{"compound": "Al₂H₃F₃", "space_group": "R3̄, No. 148", "method": "HSE06", "theoretical smallest direct band-gap energy Eg,dir [eV]": 4.78}
{"compound": "CaGaSiH", "space_group": "P3m1, No. 156", "method": "r²SCAN+rVV10", "magnetic moment per atom [Bohr magnetons per atom]": 0.00}
{"compound": "stillwellite-type BaBAsO₅", "method": "r2SCAN", "density ρ [g/cm³]": 4.57, "decomposition energy (negative if stable) [meV atom⁻¹]": -22, "cohesive energy of the solid [eV per atom]": 5.56}
{"compound": "Ni₂TaGa", "space_group": "Fm3̄m, No. 225", "system": "(110) facet, spin polarisation off", "method": "r2SCAN", "surface formation energy [J/m2]": 2.09}
{"compound": "BaAl₃", "space_group": "I4̄m2, No. 119", "method": "r2SCAN", "volume [Å³ per atom]": 26.1}
{"compound": "cubic GaN doped with magnesium to a concentration of 10^17.9 cm⁻³ and grown at 1200 °C, anion share 1 and a hydrogen pressure of 10^0 bar", "method": "r²SCAN", "remark": "hydrogen from H2 or its compound with the anion, whichever gives it the lower chemical potential", "Fermi level position at 300 K [eV]": 0.140}
{"compound": "Na2SnCl6", "space_group": "P-31m", "method": "r²SCAN+rVV10", "formation enthalpy [eV per atom]": -1.61}
{"compound": "rock-salt BaO", "space_group": "Fm-3m", "method": "r2SCAN", "volume [Å³ per atom]": 21.3}
{"compound": "CuAl₃P₂Se₂", "space_group": "P4̄m2, No. 115", "method": "r²SCAN+rVV10", "density ρ [g/cm³]": 3.62, "decomposition energy (negative if stable) [meV atom⁻¹]": 6, "cohesive energy of the solid [eV per atom]": 4.21}
{"compound": "ThTaN3", "space_group": "R3c", "method": "r2SCAN", "formation enthalpy [eV per atom]": -1.70}
{"compound": "LaUO₄", "space_group": "R3̄m, No. 166", "method": "PET-OMat, on slabs that it relaxed and DFT didn't", "⟨γ⟩_Wulff (MLIP-only slab relaxation) [J/m2]": 0.59, "percentage of total facet area on the dominant form of the equilibrium habit, from slabs relaxed by a machine-learned force field (MLFF) alone [%]": 94, "Wulff shape flatness (slabs relaxed with an MLIP only)": 1, "elongation of the equilibrium crystal shape from slabs relaxed only with a machine-learning interatomic potential": 1.67, "sphericity of the equilibrium crystal shape (MLIP-only slab relaxation)": 0.79}
{"compound": "Nb2Mo2O11", "space_group": "C2/m", "system": "(001) surface", "method": "r²SCAN+rVV10", "IE (semilocal DFT) [eV]": 8.62, "E_vac − E_CBM (semilocal DFT) [eV]": 6.49}
{"compound": "LaThN2", "space_group": "P4/mmm", "system": "(110) surface", "method": "r2SCAN", "E_vac − EF [eV]": 2.05}
{"compound": "Ba2Ru2HgAs2", "space_group": "I4/mmm", "method": "r2SCAN", "formation enthalpy [eV per atom]": -0.78}
{"compound": "InSe: monolayer InSe with 2 O and 1 H added, and 1 In and 1 Se removed, structure 22c8c3", "method": "r2SCAN", "energy change from the start [eV]": -3.44}
{"compound": "rock-salt LaSb", "method": "r2SCAN", "magnetic moment per atom [Bohr magnetons per atom]": 0.00}
{"compound": "BaNiP", "space_group": "P6₃/mmc, No. 194", "system": "(112̄0) facet, spin polarisation off", "method": "PBE", "E_vac − EF [eV]": 2.79}
{"compound": "CuAlSeS", "space_group": "I2₁2₁2₁, No. 24", "method": "HSE06", "theoretical smallest direct band-gap energy Eg,dir [eV]": 2.66}
{"compound": "Ni5Al", "space_group": "P2/m", "method": "r2SCAN", "formation enthalpy [eV per atom]": -0.21}
{"compound": "SrAgSF", "space_group": "Cmme", "method": "HSE06", "theoretical bandgap energy [eV]": 2.81}
{"compound": "CsAu₄Sn₄", "space_group": "P3m1, No. 156", "method": "PBE", "density ρ [g/cm³]": 9.01, "decomposition energy (negative if stable) [meV atom⁻¹]": 63, "cohesive energy of the solid [eV per atom]": 3.02, "Fermi-level density of states [per eV per atom]": 0.42}
{"compound": "ZrVAs", "space_group": "I4/mmm", "system": "species: As", "method": "r2SCAN", "energy of the decomposition reaction yielding solid As [eV per As atom]": 2.72, "first-step mass loss due to As release [%]": 14.8}
{"compound": "CrB-type NiB", "method": "PBEsol", "magnetic moment per atom [Bohr magnetons per atom]": 0.00}
{"compound": "La₄AsO₄I", "space_group": "Cmmm, No. 65", "method": "r²SCAN+rVV10", "formation enthalpy [eV per atom]": -3.16}